Calculated properties

formula & system & theory & remark & most negative segregation energy among the sites, from the most stable site in bulk Mo (negative = attractive) [eV] \\
\hline
symmetric Σ17 (530)[001] tilt boundary in bcc Mo with C atoms at the interface & 1.15 solute atoms/nm² & RPBE & the same calculation in r2SCAN missed its lab check & -2.02 \\